Calculated properties

noncrystalline SiO₂ surface with 4.1 OH per 100 Å², etch step (*O)3SiF + CF4(g) → (*O)2SiF2 + *OCF3 (CF4 breaking the Si-O back bond), attack on the 1.63 Å bond of the Si with pre-reaction bonds to F (1.56 Å) and O (1.61, 1.62, 1.63 Å), in a cell of 1.45 nm² by rev-vdW-DF2//r²SCAN+rVV10 (remark: r2SCAN+rVV10 missed its lab check on barriers; one patch of a glass that a learned potential made; one site of one small amorphous model; the surface is metastable, as it has a lower form) -> energy barrier from the adsorbed reactants to the transition state 2.88 eV, E_TS (relative to separated reactants) 2.36 eV, activation energy of the reverse reaction 4.00 eV, overall forward barrier (maximum energy rise between any two states in reaction order) 2.88 eV
H-Si(111) surface with each top Si atom singly terminated, etch step (*Si)3Si• + CF3I(g) → (*Si)3SiI + CF3(g) (the dangling bond taking I from CF3I), 1.15 nm² slab model by HSE06-D3(BJ)//r²SCAN+rVV10 with a ωB97M-V cluster correction (remark: r2SCAN+rVV10 missed its lab check on barriers; a barrierless path may exist; semilocal DFT tends to lower or remove radicals' barriers) -> energy barrier from the adsorbed reactants to the transition state 0.55 eV, E_TS (relative to separated reactants) 0.20 eV, reverse activation barrier with respect to the adsorbed final state 1.08 eV, overall E_a (max. rise from any state to a later one, incl. desorption) 0.55 eV